Crystal  Symmetry  Theory  ΔH_mix relative to LiNbO3 (R3c) and LiTaO3 (R3c) [meV per atom]
Li2TaNbO6  R3  DFT-PBEsol  1.792